Computed values

formula, case, method, remark, "integrated IR absorption intensity per cell, polarised along the surface normal [km/mol]"
(101)-oriented alpha-cristobalite SiO2 with 4.9 Q3 Si-OH surface sites per nm², "band of the symmetric C-H stretch of CH3 bonded to Hf (one mode per cell) at the reacting site after the step O-H* + Hf(MeCp)2Me(OMe) → O-Hf(MeCp)2Me* + MeOH, 1.6 nm² surface cell", rev-vdW-DF2, not checked against measurements; the product may have lower forms, 3.7